Formula; Space group; System; Method; Remark; WF [eV]
Ta5Mo4Pt(101); P4/mmm; 6.3 Å slab; r2SCAN; -; 3.66
Ti2WAl; Fm-3m; (110) surface, 8.9 Å film; r2SCAN; -; 4.52
YZrZn2(110); P4/mmm; 4.8 Å slab; PBEsol; -; 3.65
TaPd2Zn; P4/mmm; (110) surface, 8.0 Å film; mBEEF; -; 4.54
V2CS2; P-3m1; atomically thin sheet, 1L; r2SCAN+D3(BJ); -; 5.62
NaSO2(001); P2/c; 11.5 Å slab; HSE06; -; 4.17
Ag5BiTe6(010); C2/m; 12.4 Å slab; r2SCAN; -; 4.88
Mg3Ir2PdIn3; -; (10-10)-oriented slab, ≈13-Å-thick layer with the outermost In substituted by Ga, indices in the ordered crystal's lattice basis; PBEsol; -; 4.09
Rh3Cu7(110); C2/m; 3.5 Å slab; WC; -; 4.64
Pd4Cu5(110); I4/mmm; 17.0 Å slab; HSE06; -; 4.69
HfNb5C4; C2/m; (100) surface, 19.9 Å film; HSE06; -; 4.32
V3Mo2(11-20); R-3m; 6.3 Å slab; HISS; -; 4.78
BaMgCu; P4/nmm; (100) surface, 4.3 Å film; r2SCAN; -; 2.54
Zr2TaRh(110); P4/mmm; 4.6 Å slab; r2SCAN; -; 3.81
MgSc3Au2(101); P4/mmm; 13.0 Å slab; HSE06; -; 3.65
Nb2Ni(101); I4/mcm; 11.4 Å slab; HISS; -; 4.13
rock-salt ScSe; Fm-3m; (110) surface, 21.0 Å film; r2SCAN+D3(BJ); -; 3.05
LaCo2Ga5(100); Immm; 4.0 Å slab; LDA; -; 4.00
Li2NiO2; -; (0001) film, about 10 Å thick, with Ag for the outermost Li; PBEsol; -; 4.87
Ni6Cu3Sn2Sb(10-10); P-3m1; 7.2 Å slab; optPBE-vdW; -; 4.77
Ta2W2C3Si; C2/m; (010) surface, 7.7 Å film; LDA; -; 4.67
Ba2PtPd; -; (100)-oriented slab, with a thickness of about 11 Å, orientation given in the ordered crystal's own axes; HSE06; -; 2.59
PtCu2(001); I4_1/amd; 16.7 Å slab; r2SCAN+SOC; -; 5.25
Mn2Co3Ge; P-3m1; (10-10) surface, 6.9 Å film; HSE06; doubtful; 4.34